Calculated properties

Task: estimate the PBEsol result for orthorhombic barium indate (remark: without LO-TO splitting).
Answer: highest Γ-point phonon frequency 627 cm^-1

Task: estimate the r2SCAN result for trigonal LiTlHfF6 (space group P312, #149) (remark: without LO-TO splitting).
Answer: highest Γ-point phonon frequency 586 cm^-1

Task: estimate the PBEsol result for trigonal ScHfN (space group P3m1, #156) (remark: without LO-TO splitting).
Answer: highest Γ-point phonon frequency 514 cm^-1

Q: What does Stillinger-Weber (force field) give for orthorhombic Zn4SeTe3 (space group Amm2, #38) (remark: without LO-TO splitting)?
A: The highest Γ-point phonon frequency is 304 cm^-1.

Task: estimate the PBEsol result for triclinic Cu2HgBrCl2I (space group P1, #1) (remark: without LO-TO splitting).
Answer: highest Γ-point phonon frequency 245 cm^-1

Task: estimate the MACE-MPA-0 (machine-learned potential) result for orthorhombic Ti4Ta4SiGe3 (space group Amm2, #38) (remark: without LO-TO splitting).
Answer: highest Γ-point phonon frequency 343 cm^-1

Q: What does PBEsol give for stannite-type Cu2HgGeS4 ((110) biaxial strain, ε = +1%) (remark: without LO-TO splitting)?
A: The highest Γ-point phonon frequency is 361 cm^-1.

Task: estimate the rVV10 result for B4P3N (space group Imm2) (+3% biaxial strain in the (010) plane, other dimensions held) (remark: without LO-TO splitting).
Answer: highest Γ-point phonon frequency 985 cm^-1

Q: What does LC-ωPBE give for chalcopyrite copper aluminum diselenide (space group I-42d, #122) (+2.25% strain along [110], no Poisson relaxation) (remark: without LO-TO splitting)?
A: The highest Γ-point phonon frequency is 384 cm^-1.

Q: What does r2SCAN give for cubic beryllium peroxide (space group Pa-3, #205) ((001)-plane biaxial strain: +2%, cell clamped out of plane) (remark: without LO-TO splitting)?
A: The highest Γ-point phonon frequency is 939 cm^-1.

Q: What does rVV10 give for trigonal Mo2ZrS3Te3 (space group P3m1, #156) (same cell size and shape as Hf2ZrS3Te3) (remark: without LO-TO splitting)?
A: The highest Γ-point phonon frequency is 290 cm^-1.

Q: What does HSE12s give for rhombohedral LaCo2Al (space group R-3m, #166) (remark: without LO-TO splitting)?
A: The highest Γ-point phonon frequency is 306 cm^-1.